Simulation summary

According to r²SCAN, HeLa2B12 in I4/mmm (no spin) has an E_f of -0.4 eV per atom.

At the GGA-PBE level, BaCaSi in Pnma shows an E_f of -0.4 eV per atom.